Simulation summary

We ran PBEsol on Sc3GeTe2 (C2/c) and found that its enthalpy of formation is -1.14 eV atom⁻¹.
We ran MACE-MPA-0 (machine-learned potential) on cubic VIrAl2 (Fm-3m) and found that its enthalpy of formation is -0.55 eV atom⁻¹.
We ran LDA on orthorhombic ordered BaSe0.2S0.6Te0.2 (Imm2) (remark: doubtful: it includes the strain energy of another functional's geometry) and found that its enthalpy of formation is -2.22 eV atom⁻¹.
We ran r2SCAN+D3(BJ) on a 2D sheet of orthorhombic ordered InSe0.5S0.5 (Pmn21) (1 ML) and found that its enthalpy of formation is -0.66 eV atom⁻¹.